DFT results

tetragonal Al2 Cu1 Mn1 Rh2 Ti2 (P-4m2) by DFT-r2SCAN → unscreened intraband plasma energy 3.21 eV, lowest of the three principal unscreened plasma energies 2.97 eV, lowest plasmon frequency 17.04 eV, solar absorptance of an opaque sample 47 %, T_vis of a 10 nm film 17 %, width of the hyperbolic frequency range 0.00 eV